Simulation summary

crystal & space group & system & theory & result & lab value \\
\hline
LaZn2 & P6/mmm & at 3 GPa & DFT-PBEsol & a-axis lattice constant 4.568 Å; lattice parameter c 3.397 Å; ρ 7.296 g/cm^3; average distance from each atom to its closest neighbor 2.804 Å; smallest first-neighbour distance of zinc 2.637 Å; maximum first-shell Zn–neighbour separation r_max 2.637 Å & - \\
NbMoSe4 & No. 8 & +0.75% [100] uniaxial strain & r2SCAN+D3(BJ) & a-axis lattice constant 12.90 Å; lattice constant b 3.387 Å; lattice parameter c 5.870 Å; ρ 6.618 g/cm^3; average distance from each atom to its closest neighbor 2.546 Å; smallest first-neighbour distance of niobium 2.569 Å & - \\
RuRhCo6 & No. 25 & - & DFT-PBEsol & a-axis lattice constant 2.550 Å; lattice constant b 7.989 Å; lattice parameter c 4.415 Å; ρ 10.29 g/cm^3; average distance from each atom to its closest neighbor 2.447 Å; smallest first-neighbour distance of ruthenium 2.534 Å & - \\
Sr2MnS4 & No. 139 & - & DFT-PBEsol & a-axis lattice constant 4.537 Å; lattice parameter c 14.76 Å; ρ 3.918 g/cm^3; average distance from each atom to its closest neighbor 2.484 Å; smallest first-neighbour distance of strontium 2.910 Å; maximum first-shell Sr–neighbour separation r_max 3.221 Å & - \\
Ag3In4 & No. 38 & - & DFT (r2SCAN) & a-axis lattice constant 3.413 Å; lattice constant b 4.700 Å; lattice parameter c 18.99 Å; ρ 8.538 g/cm^3; average distance from each atom to its closest neighbor 2.927 Å & - \\
Ga2AlN3 & No. 156 & P3m1 chemical order, 33% hetero-pairs & DFT-PBEsol & a-axis lattice constant 3.158 Å; lattice parameter c 15.38 Å; ρ 5.213 g/cm^3; average distance from each atom to its closest neighbor 1.919 Å & - \\
Zr3TiO6Se2 & No. 6 & external pressure of 6 GPa & DFT (r2SCAN) & a-axis lattice constant 5.730 Å; lattice constant b 3.485 Å; lattice parameter c 8.621 Å; ρ 5.555 g/cm^3; average distance from each atom to its closest neighbor 2.094 Å; smallest first-neighbour distance of titanium 1.893 Å & - \\
KHgCl3 & No. 221 & external pressure of 1 GPa & DFT (r2SCAN) & a-axis lattice constant 5.228 Å; ρ 4.022 g/cm^3; average distance from each atom to its closest neighbor 2.830 Å; smallest first-neighbour distance of chlorine 2.614 Å; maximum first-shell Cl–neighbour separation r_max 2.614 Å; (V − V_0)/V_0 -2.689 % & - \\
Cr2S3 & No. 148 & +1.6% [0001] uniaxial strain & DFT (LDA) & a-axis lattice constant 5.647 Å; lattice parameter c 16.21 Å; ρ 4.454 g/cm^3; average distance from each atom to its closest neighbor 2.308 Å; smallest first-neighbour distance of chromium 2.305 Å; maximum first-shell Cr–neighbour separation r_max 2.338 Å & unstrained Cr2S3 (rhombohedral, R-3): density 3.77 g/cm³; unstrained Cr2S3 (β (hR10), R-3): a = 5.937, c = 16.698 Å \\
face-centered cubic Ir & - & - & DFT-PBEsol & a-axis lattice constant 3.829 Å; ρ 22.73 g/cm^3; average distance from each atom to its closest neighbor 2.708 Å; shortest Ir nearest-neighbor distance 2.708 Å & a = 3.839 Å (293 K), density 22.5 g/cm³ (cubic) \\
HgTe & P3221 & - & DFT-PBEsol & a-axis lattice constant 4.517 Å; lattice parameter c 10.17 Å; ρ 9.104 g/cm^3; average distance from each atom to its closest neighbor 2.743 Å; shortest Hg nearest-neighbor distance 2.743 Å & HgTe (coloradoite, F-43m): density 8.04 g/cm³ (average value) \\
TiWGe2Si2 & No. 5 & - & DFT (r2SCAN) & a-axis lattice constant 4.758 Å; lattice constant b 8.595 Å; lattice parameter c 4.905 Å; ρ 8.187 g/cm^3; average distance from each atom to its closest neighbor 2.533 Å; lattice parameter β (conventional cell) 118.8 degrees & - \\
SiC2 & No. 164 & - & DFT-PBEsol & a-axis lattice constant 2.913 Å; lattice parameter c 7.421 Å; ρ 3.172 g/cm^3; average distance from each atom to its closest neighbor 1.632 Å & - \\
ordered Ge0.375Si0.625 & No. 8 & external pressure of 2 GPa & DFT (r2SCAN) & a-axis lattice constant 14.40 Å; lattice constant b 3.861 Å; lattice parameter c 6.677 Å; ρ 3.618 g/cm^3; average distance from each atom to its closest neighbor 2.358 Å; smallest first-neighbour distance of germanium 2.367 Å & - \\
Hf3Nb5N8 & No. 42 & - & DFT-PBEsol & a-axis lattice constant 6.012 Å; lattice constant b 10.98 Å; lattice parameter c 10.41 Å; ρ 10.74 g/cm^3; average distance from each atom to its closest neighbor 2.200 Å; smallest first-neighbour distance of nitrogen 2.189 Å & - \\
ordered Hf0.5Ti0.5Si & No. 26 & (001) plane strained biaxially by -1% & DFT-PBE & a-axis lattice constant 3.682 Å; lattice constant b 5.093 Å; lattice parameter c 6.815 Å; ρ 7.342 g/cm^3; average distance from each atom to its closest neighbor 2.523 Å; smallest first-neighbour distance of titanium 2.644 Å & - \\